Simulation summary

We ran vdW-DF-C09 on Cu2GeSSe2 (Cmc21) (+1.2% biaxial strain in the (010) plane) and found that its elastic strain energy is 2.172 meV atom⁻¹ and its average of the two in-plane principal stresses (tension taken as positive) is 1.334 GPa. We ran r²SCAN+D3(BJ) on Mg3HgTe4 (P-43m) ([001] axis strained by +3%, remaining dimensions unchanged) and found that its elastic strain energy is 4.588 meV atom⁻¹ and its axial stress under uniaxial loading (tensile positive) is 1.482 GPa. We ran rSCAN on ScInN2 (P-4m2) ([001] axis strained uniaxially by -1.5%) and found that its elastic strain energy is 0.571 meV atom⁻¹ and its axial stress under uniaxial loading (tensile positive) is -0.991 GPa. When HfTiSe4 (P2/m) (+1% biaxial strain in the (100) plane) is calculated with r²SCAN+D3(BJ), the elastic strain energy is 2.027 meV atom⁻¹ and the average of the two in-plane principal stresses (tension taken as positive) is 1.398 GPa. When MgZn7O8 (P3m1) (-1.5% biaxial strain parallel to (0001)) is calculated with rigid-ion Morse (force field), the elastic strain energy is 3.153 meV atom⁻¹ and the average of the two in-plane principal stresses (tension taken as positive) is -2.965 GPa. When Ba4O3 (P-43m) (+2.4% biaxial strain parallel to (111)) is calculated with r²SCAN+D3(BJ), the elastic strain energy is 5.585 meV atom⁻¹ and the average of the two in-plane principal stresses (tension taken as positive) is 1.161 GPa. When Ga3AlPAs3 (P3m1) ((0001) biaxial strain, ε∥ = +2%, ε⊥ = 0) is calculated with r²SCAN+D4, the elastic strain energy is 10.46 meV atom⁻¹ and the average of the two in-plane principal stresses (tension taken as positive) is 3.655 GPa. We ran optB88-vdW on cuprite (Cu2O) ([111] axis strained uniaxially by +1.5%) and found that its elastic strain energy is -0.156 meV atom⁻¹ and its axial stress under uniaxial loading (tensile positive) is -0.143 GPa. We ran rVV10 on ZrTiSe4 (P2/m) ((100) biaxial strain, ε∥ = +3%, ε⊥ = 0) and found that its elastic strain energy is 16.37 meV atom⁻¹ and its average of the two in-plane principal stresses (tension taken as positive) is 3.460 GPa. We ran Tersoff (force field) on hexagonal-diamond Ge (P63/mmc) ([1-100] axis strained uniaxially by -3%) and found that its elastic strain energy is 9.263 meV atom⁻¹ and its axial stress under uniaxial loading (tensile positive) is -4.339 GPa. We ran SevenNet-0 (machine-learned potential) on NbRu2Al (Fm-3m) (+0.5% uniaxial strain along [111]) and found that its elastic strain energy is 0.119 meV atom⁻¹ and its axial stress under uniaxial loading (tensile positive) is 0.496 GPa. We ran r2SCAN meta-GGA on In3AlAs4 (R3m) (+2.4% uniaxial strain along [11-20]) and found that its elastic strain energy is 3.961 meV atom⁻¹ and its axial stress under uniaxial loading (tensile positive) is 1.938 GPa. We ran DFT (PBEsol) on ZrPdSn (F-43m) (+1% biaxial strain in the (111) plane) and found that its elastic strain energy is 2.936 meV atom⁻¹ and its average of the two in-plane principal stresses (tension taken as positive) is 2.357 GPa. When BaPt4Cd (F-43m) (-2% biaxial strain parallel to (001)) is calculated with PET-MAD-S 1.6 (machine-learned potential), the elastic strain energy is 9.728 meV atom⁻¹ and the average of the two in-plane principal stresses (tension taken as positive) is -4.201 GPa. We ran PET-OMat-S (machine-learned potential) on Ga7P3As2Sb2 (R3m) ([11-20]–[0001] shear strain: +3.6%) and found that its elastic strain energy is 3.188 meV atom⁻¹ and its shear stress component is 1.169 GPa. We ran r2SCAN meta-GGA on InAl4P4As (R3m) ([1-100] axis strained uniaxially by -1%) and found that its elastic strain energy is 0.838 meV atom⁻¹ and its axial stress under uniaxial loading (tensile positive) is -1.217 GPa. We ran PET-MAD-S 1.6 (machine-learned potential) on IrRhPt10 (C2/m) (+4.5% biaxial strain parallel to (001)) and found that its elastic strain energy is 31.19 meV atom⁻¹ and its average of the two in-plane principal stresses (tension taken as positive) is 6.588 GPa. We ran DFT (PBEsol) on Al2SnSe (I-42d) (+3% biaxial strain in the (110) plane) and found that its elastic strain energy is 14.73 meV atom⁻¹ and its average of the two in-plane principal stresses (tension taken as positive) is 2.857 GPa. We ran DFT-LDA on NaCaLaF6 (P3) (-2% biaxial strain parallel to (0001)) and found that its elastic strain energy is 5.070 meV atom⁻¹ and its average of the two in-plane principal stresses (tension taken as positive) is -2.867 GPa. We ran MACE-MPA-0 (machine-learned potential) on LiLuC2O6 (R-3) ([0001] axis strained uniaxially by +0.8%) and found that its elastic strain energy is 0.186 meV atom⁻¹ and its axial stress under uniaxial loading (tensile positive) is 0.703 GPa. When In5GaAs2Sb4 (C2) (+3% biaxial strain parallel to (001)) is calculated with SOGGA, the elastic strain energy is 13.29 meV atom⁻¹ and the average of the two in-plane principal stresses (tension taken as positive) is 2.259 GPa. When MgAg2TiSe4 (I-4) ([110]–[001] shear strain: +0.75%) is calculated with DFT (PBEsol), the elastic strain energy is 0.050 meV atom⁻¹ and the shear stress component is 0.085 GPa. We ran DFT-LDA on hexagonal CdSe (+1% biaxial strain parallel to (10-10)) and found that its elastic strain energy is 1.294 meV atom⁻¹ and its average of the two in-plane principal stresses (tension taken as positive) is 0.754 GPa. When MgHg4STe4 (I-4m2) (-0.75% biaxial strain parallel to (001)) is calculated with DFT (PBEsol), the elastic strain energy is 0.448 meV atom⁻¹ and the average of the two in-plane principal stresses (tension taken as positive) is -0.298 GPa.